Calculated properties

amorphous Ta$_2$O$_5$ surface with an OH density of 4.7 nm⁻², reaction O-H* + RuCp2 → O-Ru(C5H5)* + CpH (RuCp2 = bis(cyclopentadienyl)ruthenium), slab cell with a surface area of 1.27 nm² | r2SCAN+rVV10 (remark: one patch of a glass that a learned potential made; the slab has a lower form) | Bader charge of the reacting O atom at the transition state: -1.24 e | Bader charge of the reacting H atom at the transition state: 0.11 e | Bader charge of the reacting Ru atom at the transition state: 0.79 e
In-Ga-Zn oxide (amorphous, 2:1:1 metal atomic ratio), In atom (bonded to 6 O; 2.56 Å from the defect) at interstitial H (charge +1; as a hydroxyl; nearest metals Ga at 2.4 Å, In at 2.5 Å, Zn at 2.6 Å, In at 2.6 Å and Zn at 3.0 Å) | DFT (r2SCAN) (remark: such values missed their lab check, which had only other elements; a learned potential made the glass; the sign means little, as η is near 1) | quadrupole coupling C_Q of ¹¹⁵In: 178 MHz | field-gradient asymmetry η: 0.94
In_6 on Ru(0001)-(2×2)-O (0.25 ML, hcp sites), before reaction with the surface | r2SCAN+rVV10 (remark: this method missed its lab check; a larger cell may hold a lower, longer shape; the slab's magnetism may be an artefact) | energy of the heaped or upright form less the flat-lying form: 0.77 eV
bixbyite In2O3 (space group Ia-3), Ge on In's site next to interstitial F, charge +1, spin 1/2, on the In site with 6 O at a mean 2.18 Å, about C1 symmetry, nucleus: O with 1 Ge at 2.00 Å and 3 In at 2.21 to 2.28 Å, 2.38 Å from the atom with the most spin | DD-PBE0 on HSE06 geometries (remark: a lower, rearranged state exists) | isotropic ¹⁷O hyperfine coupling a: -26.5 MHz | axial ¹⁷O hyperfine coupling b (A∥ = a + 2b): -23.6 MHz | quadrupole coupling eQVzz/h of ¹⁷O: -2.91 MHz | net spin on the atom (in its Voronoi cell): 0.135 electrons